{"formula": "B₆As₅Sb", "sg": "Pm", "case": "-1% biaxial strain parallel to (100)", "xc": "GGA-PBEsol", "mean atomic volume [Å³/atom]": 14.1}